| crystal | space group | case | method | N(E) within ~0.2 eV of E_F [states/eV per atom] |
|---|---|---|---|---|
| TiVSi | P4/nmm, #129 | lattice parameters set to HfVSi values | LAK | 0.567 |